Simulation summary

HSE06 gives CsNbBAsO6 [Pna21] a calculated minimum direct band gap of 4.28 eV and a calculated band gap including spin-orbit coupling of 4.27 eV. HSE06 gives PbCd2S3 [P-3m1] a calculated minimum direct band gap of 2.01 eV and a calculated band gap including spin-orbit coupling of 1.17 eV.